First-principles data

compound, symmetry, case, theory, remark, result
GaAuMg₂Sr, "I4mm, No. 107", -, HSE, doubtful: it includes the strain energy of another functional's geometry, energy of formation -0.5 eV per atom
rock-salt NbC, Fm-3m, +1% biaxial strain in the (110) plane, PBEsol+DMFT, -, largest lasting moment of a d shell in the paramagnet 0.063 μB; largest instantaneous moment of a d shell 1.654 μB; mass enhancement of the quasiparticles 1.061
SiSn, "Cm, No. 8", at 3 GPa, r²SCAN, -, calculated band gap 0.0 eV
Mg₂Ca₆C, "Fm3̄m, No. 225", -, PET-OMAD-S (machine-learned potential), -, longitudinal speed of sound in a polycrystal 4.836 km/s; transverse speed of sound in a polycrystal 2.775 km/s; elastic Debye temperature 292.4 K